Calculated properties

(101) face of α-cristobalite (SiO2) bearing 4.9 single silanols (≡Si–OH) per square nanometre, reaction Zn-O-H* + SiCl4 → Zn-O-SiCl3* + HCl (next cycle's ligand exchange; following O-H* + ZnMe2 → O-ZnMe* + CH4 and then O-ZnMe* + H2O → O-Zn(OH)* + CH4; the grafted Zn is bonded to one O and one OH of the surface), 1.63 nm² cell / r²SCAN+rVV10 / calculated band gap of the thin slab before the reaction step (surface states included): 5.60 eV
α-Al2O3 (#167), fluorine substitutional on oxygen paired with a zinc substitutional on aluminum, charge +1, spin 1/2, about C1 symmetry, nucleus: O with 4 Al at 1.87 to 2.03 Å, 2.51 Å from the atom with the most spin / HSE06 hybrid DFT / isotropic ¹⁷O hyperfine constant A_iso: -15.2 MHz / A_dip(¹⁷O) (A∥ = A_iso + 2A_dip): -20.4 MHz / oxygen-17 quadrupole coupling constant (QCC): -1.02 MHz / quadrupolar asymmetry parameter ηQ: 0.72 / local spin population from Voronoi analysis: 0.117 electrons / spin-up minus spin-down s occupation in the atom's PAW sphere: 0.003 electrons